At the r2SCAN+rVV10 level, the Au(111)–arsenene monolayer interface shows an unrelaxed W<sub>sep</sub> of 0.913 J/m², an interfacial separation d<sub>int</sub> of 2.54 Å, a contact work function of 5.16 eV and a sheet-induced vacuum level shift of -0.794 eV.
At the r2SCAN+rVV10 level, the ZrSiSe–PtSe<sub>2</sub> monolayer interface shows an unrelaxed W<sub>sep</sub> of 0.283 J/m², an interfacial separation d<sub>int</sub> of 3.35 Å, a contact work function of 4.90 eV and a sheet-induced vacuum level shift of 0.155 eV.